monoclinic Cd<sub>2</sub>Fr<sub>2</sub>O<sub>3</sub> (C2/m) | r2SCAN meta-GGA | mean Fr Bader volume 36.8 Å^3 | mean Cd Bader volume 17.3 Å^3 | mean O Bader volume 16.7 Å^3